1. alpha-aluminium trifluoride (R-3c, No. 167), chromium on the aluminum site (CrAl): DD-RSH-CAM distance from the Cr atom to its nearest neighbour, F (charge -1) 1.96 Å, displacement of the Cr atom from the lattice site (charge -1) 0.00 Å
2. rutile magnesium difluoride (P42/mnm, No. 136), chromium on the magnesium site (CrMg): DFT (r2SCAN) (remark: this charge state isn't settled) distance from the Cr atom to its nearest neighbour, F (charge -1) 2.09 Å, displacement of the Cr atom from the lattice site (charge -1) 0.00 Å